When LaYAl2O6 (Pmn2_1) is calculated with HSE06, the calculated minimum direct band gap is 6.25 eV and the calculated fundamental gap including spin–orbit effects is 6.22 eV.